Calculated properties

γ-InSe (R3m), -1.5% uniaxial strain along [1-100] / HSE06+D3(BJ) / calculated electronic band gap: 1.25 eV [experiment: unstrained InSe (rhombohedral, R3m): band gap 1.32 eV (indirect)]
cubic AuLi (P213, cubic) / HSE06 / calculated electronic band gap: 0.00 eV